First-principles data

Calculations on NaScAg2Cl6 (R3, rhombohedral) (ε_biax = +1.5% in the (0001) plane) with DFT-r2SCAN yield a unit-cell parameter a of 6.871 angstrom, a c-axis lattice parameter of 17.75 angstrom, a ρ of 3.408 g/cm³, an average nearest-neighbour interatomic distance of 2.560 angstrom, a shortest Ag–neighbor distance in the first coordination shell of 2.642 angstrom and a longest Ag bond length in the first coordination shell of 2.999 angstrom.

With DFT-PBEsol, we obtain for Co2Fe7 (P-31m) (remark: doubtful: the cells may be in different spin or electronic states, so their differences needn't come from the stated change) a volume of 9.9 Å^3/atom.